Calculated properties

We ran ωB97M-V//ωB97X-D3(BJ) on gaseous MnCp(CO)(N2) (name: carbonyl(cyclopentadienyl)(dinitrogen)manganese) (remark: a ground state's spin is unsure) and found that its weight of Mn-centered 3d orbitals in the vertical-ionization hole orbital is 77 %, its weight of C-centered 2p orbitals in the vertical-ionization hole orbital is 13 %, its weight of O-centered 2p orbitals in the vertical-ionization hole orbital is 7 % and its rms radius of the hole orbital for vertical ionization is 1.3 Å.